Simulation summary

Ba$_2$Ca$_2$Cu$_2$Ga$_2$O$_6$SeS in Pmma / HSE06+D3 / heat of formation -2.2 eV atom⁻¹
(AsH$_3$)(H$_2$S)$_3$(As$_4$S$_4$)$_4$ in P1 / r2SCAN+rVV10 / heat of formation -0.1 eV atom⁻¹
NaO$_2$ in Pnnm / r²SCAN / heat of formation -0.9 eV atom⁻¹; vs experimental value: NaO2 (Fm-3m): formation enthalpy = -260.2 kJ/mol (298 K)
CaAs$_2$O$_6$ in C2/c / HSE06 / heat of formation -1.8 eV atom⁻¹
Ba11Ga9C60 in Cm / r2SCAN+rVV10 / heat of formation -0.1 eV atom⁻¹
PbSn2Te4 in R-3m / r2SCAN+rVV10 / heat of formation -0.3 eV atom⁻¹
NaCuO$_2$ in Cmcm / r²SCAN / heat of formation -1.1 eV atom⁻¹
Ta$_9$S$_5$ in Aem2 / r²SCAN / heat of formation -0.8 eV atom⁻¹